GGA-PBEsol run on CSScY (P-6m2) finished: density of states within about 0.2 eV of the Fermi level = 0.067 states/eV per atom, shear modulus (Hill average) = 82.85 GPa, Young's modulus (Hill average) = 202.6 GPa, elastic constant C11 = 224.5 GPa, elastic constant C12 = 72.07 GPa, elastic constant C13 = 61.75 GPa
WC run on CuPPd (F-43m) finished: density of states within about 0.2 eV of the Fermi level = 0.504 states/eV per atom, mean Fermi velocity = 7.642 10⁵ m/s
BEEF-vdW run on Au2LuRh (P4/mmm) finished: density of states within about 0.2 eV of the Fermi level = 0.148 states/eV per atom, shear modulus (Hill average) = 50.15 GPa, Young's modulus (Hill average) = 132.6 GPa, elastic constant C11 = 182.4 GPa, elastic constant C12 = 89.66 GPa, elastic constant C13 = 100.2 GPa
r²SCAN run on Al3Au4Hf (P4/mmm) finished: density of states within about 0.2 eV of the Fermi level = 0.231 states/eV per atom
HSE12s run on ZrReSi (P-62m) finished: density of states within about 0.2 eV of the Fermi level = 0.224 states/eV per atom
SCAN+rVV10 run on BaCo2N2Pd2Sr3 (Fmmm), -0.5% (010) biaxial strain finished: density of states within about 0.2 eV of the Fermi level = 0.387 states/eV per atom
vdW-DF-C09 run on In7Sb2 (P-31m) (remark: doubtful) finished: density of states within about 0.2 eV of the Fermi level = 0.482 states/eV per atom
LDA run on Ta2NbAsP2 (Amm2) finished: density of states within about 0.2 eV of the Fermi level = 0.181 states/eV per atom
HSE run on Mo2Ru3Ni (P-6m2), +6.75% shear strain between [11-20] and [1-100] finished: density of states within about 0.2 eV of the Fermi level = 0.644 states/eV per atom, spin polarisation near the Fermi level = -4.86 %, largest spin moment on one atom = 0.989 μB
HISS run on CaGeTa (P4/nmm) finished: density of states within about 0.2 eV of the Fermi level = 0.369 states/eV per atom
r²SCAN run on LiSnP (P63mc), on the lattice of LiZnP (remark: doubtful) finished: density of states within about 0.2 eV of the Fermi level = 0.346 states/eV per atom
GGA-PBEsol run on SrRh2B2N (I4/mmm), at 2.5 GPa finished: density of states within about 0.2 eV of the Fermi level = 0.258 states/eV per atom
BLYP run on SrAg2Ga (R-3m), -0.8% uniaxial strain along [1-100] finished: density of states within about 0.2 eV of the Fermi level = 0.518 states/eV per atom, mean Fermi velocity = 6.515 10⁵ m/s
GGA-PBEsol run on LaCr2Si2C (P4/mmm), +0.5% uniaxial strain along [001] finished: density of states within about 0.2 eV of the Fermi level = 0.720 states/eV per atom, energy relative to the unstrained cell = 0.292 meV/atom, uniaxial stress, positive in tension = 1.285 GPa
r²SCAN+SOC run on Ag2CdPt (P-6m2) finished: density of states within about 0.2 eV of the Fermi level = 0.364 states/eV per atom, mean Fermi velocity = 8.481 10⁵ m/s
LDA run on Au3Ca2 (P-3m1) finished: density of states within about 0.2 eV of the Fermi level = 0.314 states/eV per atom